First-principles data

Formula  Theory  Remark  Result
matlockite-type BiOCl(001) with a Pt(001) overlayer  r2SCAN+rVV10  -  film–substrate separation 2.55 Å
P63/mcm Ti5Si3(0001) on top of P-3m1 SnSe2(0001)  r2SCAN+rVV10 with HSE06 band edges  this method failed a lab check: a barrier's change between two metals on one substrate  n-SBH 0.22 eV; p-SBH 1.05 eV